r2SCAN gives Bi6Zn2Ru8O27 [C2] a ΔHf of -1.2 eV/atom.

r2SCAN gives MnPd14Ge [Amm2] a ΔHf of -0.2 eV/atom.

r2SCAN predicts that Y2Pt4Ga3Al [P-4m2] has a ΔHf of -1.1 eV/atom.

r2SCAN gives TiIrSi [P-62m] a ΔHf of -1.0 eV/atom.

r2SCAN gives La2MnIr4Ge3 [P-4m2] a ΔHf of -0.8 eV/atom.

r2SCAN predicts that Na3Eu(PO4)2 [C2/m] has a ΔHf of -2.6 eV/atom.

r2SCAN+rVV10 predicts that CsAg3ZrSe4 [P-43m] has a ΔHf of -0.8 eV/atom.

r2SCAN predicts that Ba2H2BrCl [P4mm] has a ΔHf of -1.8 eV/atom.

r2SCAN+U predicts that SrCo(SO4)2 [R-3] has a ΔHf of -2.0 eV/atom.

r2SCAN+U gives Sr5Pu5O18 [P-1] a ΔHf of -3.2 eV/atom.

r2SCAN predicts that YCu3Au2 [P6/mmm] has a ΔHf of -0.4 eV/atom.

r2SCAN gives Gd2SnH2 [I4/mmm] a ΔHf of -0.8 eV/atom.

r2SCAN gives Zr4PN2 [Cmcm] a ΔHf of -1.6 eV/atom.

r2SCAN predicts that Zr2CuSb [P21/m] has a ΔHf of -0.6 eV/atom.

r2SCAN gives VNi15Cu4 [P4/mmm] a ΔHf of 0.0 eV/atom.

r2SCAN gives Bi6Ti3RuO18 [P1] a ΔHf of -1.9 eV/atom.

r2SCAN predicts that LaY2Sc2 [P4/mbm] has a ΔHf of 0.1 eV/atom.

r2SCAN gives K4BaU3O12 [Im-3m] a ΔHf of -3.0 eV/atom.

r2SCAN gives Y2V2Ge2C [I4/mmm] a ΔHf of -0.8 eV/atom.

r2SCAN+rVV10 predicts that CaLa2InN [P4/mmm] has a ΔHf of -1.0 eV/atom.

r2SCAN gives SrCa2AuN [P4/mmm] a ΔHf of -0.8 eV/atom.

r2SCAN predicts that CoNi5Rh4 [C2/m] has a ΔHf of 0.0 eV/atom.

r2SCAN predicts that Ba4AgO [Cmcm] has a ΔHf of -1.0 eV/atom.

r2SCAN+rVV10 gives CsRaTaS4 [P21/m] a ΔHf of -1.7 eV/atom.